Calculated properties

| Compound | Space group | System | Functional | Size of cubic forces relative to harmonic forces in per cent for classical thermal motion | Four-phonon percentage of the total scattering rate of heat-carrying phonons | Coherence contribution to lattice thermal conductivity in percent |
|---|---|---|---|---|---|---|
| monoclinic Zn₂Ni₃O₈ | C2/m | at 600 K | r2SCAN+U | 19 | 13 | 7 |
| NaSr2IO6 | P21/c | at 300 K | DFT-r2SCAN | 14 | 12 | 12 |
| monoclinic Rb₂PoSe₄ | C2/m | at 300 K | r2SCAN+rVV10 | 24 | 10 | 10 |
| orthorhombic Ba₄SeS₃ | Cmmm | at 300 K | r2SCAN+rVV10 | 19 | 8 | 3 |
| orthorhombic SrCo₃(PO₄)₃ | Imma | at 600 K | r2SCAN+U | 19 | 9 | 22 |
| monoclinic AgCu₂F₆ | C2/m | at 300 K | DFT-r2SCAN | 24 | 11 | 21 |
| orthorhombic MgNiSnO₄ | Imma | at 600 K | r2SCAN+U | 22 | 6 | 4 |
| tetragonal Mg₄CdS₅ | I4̄m2 | at 300 K | DFT-r2SCAN | 21 | 11 | 1 |